DFT results

At the DD-PBE0 on HSE06 geometries level, a Ca$_{Al}$ center in α-alumina (charge +1, spin 1, about C1 symmetry, nucleus: O with 3 Al at 1.86 to 1.95 Å, 1 O at 2.14 Å and 1 Ca at 2.16 Å, 2.14 Å from the atom with the most spin) shows a Fermi contact hyperfine coupling a$_{iso}$ of ¹⁷O of -35.9 MHz, a ¹⁷O dipolar hyperfine coupling T (A∥ = a$_{iso}$ + 2T) of -36.9 MHz, a ¹⁷O quadrupole coupling constant of -6.99 MHz and a net spin within the atom's Voronoi cell of 0.439 electrons. According to DD-PBE0 on HSE06 geometries, In on Hf's site next to Ti on Hf's site in monoclinic HfO2 (P21/c) (charge 0, spin 1/2, about C1 symmetry, nucleus: O with 1 Ti at 2.05 Å, 1 Hf at 2.21 Å and 1 In at 2.34 Å, with the most spin) (remark: a lower, rearranged state exists) has a Fermi contact hyperfine coupling a$_{iso}$ of ¹⁷O of -44.9 MHz, a ¹⁷O dipolar hyperfine coupling T (A∥ = a$_{iso}$ + 2T) of -124 MHz, a ¹⁷O quadrupole coupling constant of -14.1 MHz and a net spin within the atom's Voronoi cell of 0.843 electrons. According to r2SCAN on HSE06 geometries, a W$_{Hf}$-Va$_{O}$ pair in ordered Hf$_{0.5}$Zr$_{0.5}$O$_2$ (No. 7) (polar orthorhombic phase, Hf and Zr in alternate (001) planes, charge +3, spin 1/2, on the O site with 2 Hf and 2 Zr at a mean 2.19 Å, about C1 symmetry, nucleus: O with 1 W at 1.95 Å, 2 Zr at 2.12 to 2.32 Å and 1 Hf at 2.64 Å, 1.95 Å from the atom with the most spin) (remark: in a test radical the isotropic part was over 25% off the all-electron value) has a Fermi contact hyperfine coupling a$_{iso}$ of ¹⁷O of -4.23 MHz and a ¹⁷O dipolar hyperfine coupling T (A∥ = a$_{iso}$ + 2T) of -7.35 MHz. According to HSE06, a N$_{O}$-Si$_{Zr}$ pair in monoclinic zirconia (charge +2, spin 1/2, on the O site with 3 Zr at a mean 2.09 Å, about C1 symmetry, nucleus: O with 3 Zr at 2.05 to 2.15 Å, 2.69 Å from the atom with the most spin) has a Fermi contact hyperfine coupling a$_{iso}$ of ¹⁷O of -2.92 MHz, a ¹⁷O dipolar hyperfine coupling T (A∥ = a$_{iso}$ + 2T) of -2.00 MHz, a net spin within the atom's Voronoi cell of 0.010 electrons and a PAW-sphere p spin population of the atom of 0.008 electrons. According to HSE06, a N$_{O}$-Na$_{Mg}$ pair in MgO (magnesium oxide) (No. 225) (charge 0, spin 1, about C2v symmetry, nucleus: O with 6 Mg at 2.09 to 2.15 Å, 2.92 Å from the atom with the most spin, mean of 2 alike) has a Fermi contact hyperfine coupling a$_{iso}$ of ¹⁷O of -4.31 MHz, a ¹⁷O dipolar hyperfine coupling T (A∥ = a$_{iso}$ + 2T) of -4.74 MHz, a ¹⁷O quadrupole coupling constant of -1.08 MHz, a η of 0.52, a net spin within the atom's Voronoi cell of 0.051 electrons and a local s-channel spin population (PAW-sphere projection) of 0.002 electrons.